According to HSE06, the (001) In<sub>2</sub>CuAgSe<sub>4</sub> surface in I-4, No. 82 (outermost layer a half-occupied layer of CuIn, subsurface 2 Se, from the bulk band edges) has a VBM depth below vacuum of 5.05 eV.
According to r²SCAN, the (001) Al<sub>2</sub>La<sub>2</sub>Ge<sub>3</sub> surface in C2/m, No. 12 (outermost layer La, subsurface Ge) has a perpendicular relaxation of the outermost lanthanum atoms away from the slab's central plane of -0.20 Å.
According to r²SCAN, the (0001) Cu<sub>6</sub>Ge surface in R-3m, No. 166 (outermost layer a half-occupied layer of Ge, subsurface Cu) has a perpendicular relaxation of the outermost germanium atoms away from the slab's central plane of -0.25 Å.
According to r2SCAN+rVV10, VMn<sub>3</sub>Se<sub>8</sub> in R-3m, No. 166 has an exfoliation energy of 20.5 meV/Å^2, an energy per atom required to isolate a layer from the bulk of 73 meV per atom, an exfoliation energy from a more stable stacking of 22.3 meV/Å^2, a monolayer DOS at E<sub>F</sub> of 0.18 per eV per atom and a valence–conduction band overlap in the monolayer of 0.08 eV.
At the r²SCAN level, a (001) slab of Co2TbSi2 in I4/mmm (terminated by half a plane of Tb, with Si beneath) shows a work function φ of 2.69 eV.
According to r2SCAN with HSE06 band edges, a missing Bi atom (v<sub>Bi</sub>) in Bi<sub>2</sub>Ba<sub>2</sub>O<sub>5</sub> in P2<sub>1</sub>/c, No. 14 has a number of singly occupied orbitals in the +3 charge state of 0.00, a number of singly occupied orbitals in the +2 charge state of 1, a number of singly occupied orbitals in the +1 charge state of 0.00, a number of singly occupied orbitals in the 0 charge state of 1, a number of singly occupied orbitals in the -1 charge state of 0.00 and a number of singly occupied orbitals in the -2 charge state of 1.
According to r²SCAN, a random alloy of Ir0.492Pd0.508 in Fm-3m has a mean separation between nearest-neighbor iridium atoms of 2.70 Å, a mean nearest-neighbour Ir–Pd distance of 2.75 Å and a mean separation between nearest-neighbor palladium atoms of 2.74 Å.
At the r2SCAN with HSE06 band edges level, F on O's site in MgPt3O6 in Cmmm (site 4j at 0 0.15 0.5) (remark: further charges may be stable) shows a PL band width W(300 K) for electron capture by the +1 state of 0.29 eV.
At the r²SCAN level, the (110) InCu<sub>2</sub>Y<sub>2</sub> surface in P4/mbm, No. 127 (outermost layer a half-occupied layer of In, subsurface Y) shows a mean tensile surface stress (τ<sub>11</sub> + τ<sub>22</sub>)/2 of 0.6 N/m.
At the r²SCAN level, the (10-10) Na<sub>3</sub>As surface in P6<sub>3</sub>/mmc, No. 194 (outermost layer a half-occupied layer of Na, subsurface Na<sub>2</sub>As, from the bulk band edges) shows a VBM depth below vacuum of 2.78 eV.
At the r²SCAN level, migration of the Mg interstitial in SiO<sub>2</sub> in P3<sub>2</sub>21, No. 154 (α-quartz, q = +2) shows an E<sub>m</sub> along [0 0 1] of 0.12 eV and an E<sub>m</sub> (3D, upper bound) of 1.48 eV.
At the r2SCAN with HSE06 band edges level, C substituting for N (C<sub>N</sub>) in Sr<sub>2</sub>NF in Fd-3m, No. 227 (remark: further charges may be stable) shows an emission FWHM at 300 K for hole capture in charge state -1 of 0.49 eV.